Calculated properties

With PBE0-D3(BJ), we obtain for the gas-phase reaction Zr(NMe2)3(OEt) → ZrH(NMe2)3 + MeCHO (remark: not checked against measurements) a heat of reaction at 298 K (ΔH, negative if exothermic) of 233.8 kJ/mol and an entropy of reaction at 298 K and 1 bar of 150 J/(mol K). Calculations on the gas-phase reaction Sc(dmap)3 + H2O → Sc(OH)(dmap)2 + Hdmap (dmap: 1-dimethylamino-2-propoxo) with r2SCAN-D4//PBE0-D3(BJ) (remark: not checked against measurements) yield a heat of reaction at 298 K (ΔH, negative if exothermic) of 9.6 kJ/mol. With r2SCAN-D4//PBE0-D3(BJ), we obtain for the gas-phase reaction Be(OEt)2 → BeH(OEt) + MeCHO (remark: not checked against measurements) a heat of reaction at 298 K (ΔH, negative if exothermic) of 201.0 kJ/mol. With ωB97M(2)//PBE0-D3(BJ), we obtain for the gas-phase reaction MoEt6 + NH3 → MoEt5(NH2) + C2H6 (remark: not checked against measurements) a heat of reaction at 298 K (ΔH, negative if exothermic) of -108.7 kJ/mol. Calculations on the gas-phase reaction Si(CH3)3(NHSi(CH3)3) + Si(NH2)4 → Si(CH3)3(NH2) + Si(CH3)3(NHSi(NH2)3) (second reactant: a molecular model of an amino group; surface modeled: silicon nitride) with r2SCAN-D4//ωB97X-D3(BJ) (remark: not checked against measurements) yield a heat of reaction ΔH at 298 K of 0.7 kJ/mol. With r2SCAN-D4//PBE0-D3(BJ), we obtain for the gas-phase reaction Al(OMe)3 → AlH(OMe)2 + HCHO (remark: not checked against measurements) a heat of reaction at 298 K (ΔH, negative if exothermic) of 216.5 kJ/mol. Calculations on the gas-phase reaction PF3 → PF2 + F with CCSD(T)//PBE0-D3(BJ) yield a ΔH_rxn at 298 K of 546.3 kJ/mol. With ωB97M-V//ωB97X-D3(BJ), we obtain for the gas-phase reaction SiCl3(CH2CH2CH3) + Si(OH)3(Si(OH)3) → Si(OH)3(SiCl2(CH2CH2CH3)) + SiCl(OH)3 (second reactant: a molecular model of an oxygen vacancy, which is an Si-Si bond; surface modeled: silica) (remark: not checked against measurements) a heat of reaction ΔH at 298 K of -16.5 kJ/mol, a ΔG_rxn (100 °C, 1 bar) of -17.0 kJ/mol, a ΔG_rxn (200 °C, 1 bar) of -17.2 kJ/mol, a ΔG_rxn (300 °C, 1 bar) of -17.3 kJ/mol and a ΔG_rxn (400 °C, 1 bar) of -17.5 kJ/mol.